DFT results

Sr2UPuO6 [P2_1/c] | r2SCAN+U | electron m* at 3° relative to the c axis: 2.4 m_e | electron effective mass m* along a direction tilted 3° from the reciprocal axis a*: 3.1 m_e | m_e* along b: 4.1 m_e
C12H12ClN3O5 [P-1] | r2SCAN+rVV10 | electron m* at 14° relative to [01−1]: 1.2 m_e | electron m* at 19° relative to the c axis: 8.1 m_e
Sn4SiTe6 [Cc] | r2SCAN+rVV10 | electron m* at 2° relative to the a–b plane normal: 0.74 m_e | effective mass of electrons at an angle of 2° to the crystallographic a axis: 1.1 m_e | m_e* along b: 1.5 m_e
KMnPuTe3 [P21/m] | r2SCAN+rVV10 | m_e* along b: 4.5 m_e
Tl2AgBr2Cl2 [Pmm2] | r2SCAN+rVV10 | m_e* along b: 1.6 m_e | conduction-band effective mass along c: 2.6 m_e
C8H10Br3NO8Pb [P-1] | r2SCAN+rVV10 | electron m* at 12° relative to [1−10]: 0.83 m_e | electron m* at 7° relative to [101]: 4.2 m_e | electron m* at 13° relative to [11−1]: 17 m_e
CsRb2PtO4 [Immm] | r2SCAN | m_e* along b: 9.9 m_e | conduction-band effective mass along c: 48 m_e
HfZr2Pd4Sb4 [I-42m] | r2SCAN | electron effective mass in the ab plane: 0.33 m_e | conduction-band effective mass along c: 0.75 m_e
K3NaPu2O6 [C2/c] | r2SCAN | m_e* along b: 4.5 m_e | effective electron mass in the a direction: 9.2 m_e
MgCdSnF6 [P312] | r2SCAN | electron effective mass in the ab plane: 0.68 m_e | conduction-band effective mass along c: 0.66 m_e
K2SmP2S7 [C2] | r2SCAN+rVV10 | m_e* along b: 0.76 m_e | electron m* at 2° relative to [101]: 1.6 m_e | electron m* at 20° relative to the a–b plane normal: 6.0 m_e
La2AgF8 [C2/m] | r2SCAN | m_e* along b: 5.6 m_e | effective electron mass in the a direction: 12 m_e
LiTl2Cr3F12 [C2] | r2SCAN+U | m_e* along b: 3.7 m_e | electron m* at 18° relative to the a–b plane normal: 14 m_e
Rb2TlAcF8 [P2/m] | r2SCAN | effective electron mass in the a direction: 0.79 m_e | m_e* along b: 1.3 m_e | conduction-band effective mass normal to the (001) plane: 1.6 m_e
TlPbSCl [P3m1] | r2SCAN+rVV10 | electron effective mass in the ab plane: 0.36 m_e | conduction-band effective mass along c: 0.26 m_e
RhAs2 [P2_1/c] | r2SCAN | m_e* along b: 0.29 m_e | electron m* at 28° relative to the c axis: 0.31 m_e | electron effective mass m* along a direction tilted 28° from the reciprocal axis a*: 0.98 m_e
InSn2SbSe5 [Cmc2_1] | r2SCAN+rVV10 | effective electron mass in the a direction: 0.14 m_e | m_e* along b: 0.50 m_e | conduction-band effective mass along c: 0.83 m_e
CuGaAl4Se8 [P-42m] | r2SCAN | electron effective mass in the ab plane: 0.31 m_e | conduction-band effective mass along c: 0.38 m_e
Sr2Ca2Bi2S [I4/mmm] | r2SCAN+rVV10 | electron effective mass in the ab plane: 0.22 m_e | conduction-band effective mass along c: 1.0 m_e
FrAuNpSe3 [Cmcm] | r2SCAN+rVV10 | effective electron mass in the a direction: 2.2 m_e | conduction-band effective mass along c: 5.4 m_e
Co2IO6 [P2/m] | r2SCAN+U | electron m* at 12° relative to the a–b plane normal: 1.9 m_e | effective mass of electrons at an angle of 12° to the crystallographic a axis: 17 m_e
C18H14N2O [C2/c] | r2SCAN+rVV10 | electron m* at 2° relative to the c axis: 6.3 m_e | m_e* along b: 23 m_e
C8H12N2O3 [P21] | r2SCAN+rVV10 | m_e* along b: 1.3 m_e | electron m* at 2° relative to the a–b plane normal: 1.4 m_e | effective mass of electrons at an angle of 2° to the crystallographic a axis: 2.2 m_e
La4FeO8 [Cmmm] | r2SCAN+U | m_e* along b: 29 m_e | effective electron mass in the a direction: 33 m_e | conduction-band effective mass along c: 49 m_e